DFT results

## near-interface dangling-bond defect on a Si atom bonded to three O atoms, in SiO2 on (001) silicon (model 2), 2.6 Å into the amorphous SiO2 from interface 1, total charge 0, reaction: Si• + HF → Si-F + H
RPBE results
remark: one path at one site in one model; the released atom ends up bonded, not free; the reactants have a lower arrangement; not checked against measurements
initial-state energy on the reaction path, measured from the bare neutral dangling bond and isolated HF: 0.68 eV

## Si dangling bond backed by two Si and one Ge near the SiO2/Si0.5Ge0.5(001) interface, with the Si0.5Ge0.5 strained to Si, 0.8 Å into the Si0.5Ge0.5 from interface 2, total charge 0, reaction: Si• + HF → Si-F + H
HISS results
remark: one path at one site in one model; the bonds that change differ from those named; the released atom ends up bonded, not free; not checked against measurements
initial-state energy on the reaction path, measured from the bare neutral dangling bond and isolated HF: 0.01 eV
transition-state energy relative to the isolated neutral dangling bond and gas-phase HF: 1.51 eV
final-state energy on the reaction path, measured from the unreacted neutral dangling bond and isolated HF: -0.67 eV
asymptotic reaction energy (separated reactants to separated products): 0.32 eV

## silicon dangling bond with back bonds to two oxygen atoms and one silicon atom near the interface of SiO2 with Si0.75Ge0.25(110) strained to match the silicon lattice, 1.4 Å into the amorphous SiO2 from interface 1, total charge 0, reaction: Si• + HF → Si-F + H
RPBE results
remark: one path at one site in one model; not checked against measurements
initial-state energy on the reaction path, measured from the bare neutral dangling bond and isolated HF: 0.88 eV
transition-state energy relative to the isolated neutral dangling bond and gas-phase HF: 1.53 eV
final-state energy on the reaction path, measured from the unreacted neutral dangling bond and isolated HF: -0.01 eV
asymptotic reaction energy (separated reactants to separated products): -0.19 eV

## Si4O5N2/Si(001) interface, Si dangling bond (backed by three Si, a centre of the Pb family) near the interface, 0.9 Å into the Si from interface 1, total charge 0, reaction: Si• + HF → Si-F + H
HSE06 hybrid DFT results
remark: one path at one site in one model; the released atom ends up bonded, not free; an end point may not be fully relaxed; the path dips below its start; not checked against measurements
initial-state energy on the reaction path, measured from the bare neutral dangling bond and isolated HF: 0.71 eV

## Si dangling bond back-bonded to three Si atoms near the HfSiO4/Si(001) interface, 0.6 Å into the Si from interface 1, the upper (001) face of Si against HfSiO4, total charge 0, reaction: Si• + HF → Si-F + H
r2SCAN+rVV10 results
remark: one path at one site in one model; the released atom ends up bonded, not free; not checked against measurements
initial-state energy on the reaction path, measured from the bare neutral dangling bond and isolated HF: -0.69 eV
final-state energy on the reaction path, measured from the unreacted neutral dangling bond and isolated HF: 0.08 eV
asymptotic reaction energy (separated reactants to separated products): 0.34 eV

## Si dangling bond (three C back bonds) near the interface of SiO2 with the polar faces of 4H-SiC, 0.8 Å into the 4H-SiC from interface 1, the Si face, (0001), of 4H-SiC against SiO2, total charge 0, reaction: Si• + HF → Si-F + H
HSE06 hybrid DFT results
remark: one path at one site in one model; the released atom ends up bonded, not free; not checked against measurements
initial-state energy on the reaction path, measured from the bare neutral dangling bond and isolated HF: -0.24 eV
final-state energy on the reaction path, measured from the unreacted neutral dangling bond and isolated HF: -1.83 eV
asymptotic reaction energy (separated reactants to separated products): 0.09 eV

## Ge-centred dangling bond with O₂Ge back-bonds near the interface of GeO2 on Ge(001), model #2, 1.1 Å into the amorphous GeO2 from interface 1, total charge 0, reaction: Ge• + HF → Ge-F + H
RPBE results
remark: one path at one site in one model; an end point may not be fully relaxed; the path dips below its start; not checked against measurements
initial-state energy on the reaction path, measured from the bare neutral dangling bond and isolated HF: 0.31 eV

## three-coordinated Si defect (2 × Si, 1 × O neighbors) near the interface of Si(001) with HfO2, 0.4 Å into the Si from interface 1, the upper (001) face of Si against HfO2, total charge 0, reaction: Si• + HF → Si-F + H
r2SCAN meta-GGA results
remark: one path at one site in one model; the released atom ends up bonded, not free; an end point may not be fully relaxed; the reactants have a lower arrangement; not checked against measurements
initial-state energy on the reaction path, measured from the bare neutral dangling bond and isolated HF: -0.06 eV

## dangling bond of N3≡Ga• type near the Al0.25Ga0.75N(0001)/Al2O3 interface, 0.9 Å into the Al0.25Ga0.75N from interface 1, the Ga face, (0001), of Al0.25Ga0.75N against Al2O3, total charge 0, reaction: Ga• + HF → Ga-F + H
HSE06 hybrid DFT results
remark: one path at one site in one model; the released atom ends up bonded, not free; the reactants have a lower arrangement; not checked against measurements
initial-state energy on the reaction path, measured from the bare neutral dangling bond and isolated HF: 0.48 eV

## near-interfacial In DB backed by one O and two As in the HfO2/InAs(001) heterostructure (In-terminated substrate), 0.3 Å into the InAs from interface 1, the upper cation-terminated (001) face of InAs against HfO2, total charge 0, reaction: In• + HF → In-F + H
RPBE results
remark: one path at one site in one model; the released atom ends up bonded, not free; not checked against measurements
initial-state energy on the reaction path, measured from the bare neutral dangling bond and isolated HF: 0.54 eV
transition-state energy relative to the isolated neutral dangling bond and gas-phase HF: 1.01 eV
final-state energy on the reaction path, measured from the unreacted neutral dangling bond and isolated HF: 0.25 eV
asymptotic reaction energy (separated reactants to separated products): 1.35 eV